Calculated properties

amorphous In2O3 (a-In2O3), In atom (bonded to 6 O at 2.10 to 2.38 Å), pristine structure from quench run 4 by LAK on r²SCAN geometries (remark: such values missed their lab check, which had only other elements; a learned potential made the glass; the sign means little, as η is near 1) → quadrupole coupling C_Q of ¹¹⁵In -145 MHz